1. H-decorated B_Si near the interface of SiO₂ on Si(001), interface model 3, Si side of interface 1, d = 3.5 Å: DFT (r2SCAN) (remark: one site in one model; the same calculation in HSE06 missed its lab check) transition level above valence band of Si (0/-1) 0.68 eV
2. W (Im3̄m), adsorbed N* on the (110) facet, unreconstructed vicinal (5 4 1̄) surface, steps along [11̄1], terrace width 11.6 Å, one N per 8.2 Å of step length, N at a step site, bound to 2 step-edge and 1 step-foot W atoms: DFT (PBEsol) height above the unrelaxed step edge -0.01 Å, offset from the unrelaxed step edge towards the lower terrace 1.16 Å, shortest N-W distance 1.94 Å
3. P_Ti in a-Ti₄₂C₁₇N₄₁, unweighted average over sites: PBEsol on r²SCAN geometries (remark: not checked against measurements; a learned potential made the glass; only 1 site gave a value; sites were chosen for an easy hop of the host's atom) activation energy of the vacancy hop relative to Ti's own (barrier difference less binding) 0.30 eV
4. amorphous silicon oxycarbide with 9% C and no H (modelled as Si42C10O64), reaction Si-C + HBr → Si-Br + H-C of one molecule with one Si-C bond, at one 1.97 Å bond picked for a low product, with the attacked Si bonded to 3 O and 1 C, and the leaving C to 4 Si at angles of 100°, 110° and 111° to the bond: transition-state theory on r²SCAN+rVV10 (remark: not checked against measurements; the glass is a bond-switching model; other bonds change too; the highest of 2 saddles; a higher saddle may lie on the way; no tunnelling or back reaction) log10 of the prefactor in s⁻¹ (including the zero-point term, 25 °C) 10.5, log10 of the rate constant in s⁻¹ (once the molecule is beside the bond, 400 °C) -2.7, log10 of the rate per bond in s⁻¹ (in equilibrium with the gas at 1 bar, 400 °C) -6.3, log10 of the prefactor in s⁻¹ (including the zero-point term, 400 °C) 11.1, log10 of the rate constant in s⁻¹ (once the molecule is beside the bond, 900 °C) 3.3, log10 of the rate per bond in s⁻¹ (in equilibrium with the gas at 1 bar, 900 °C) -1.4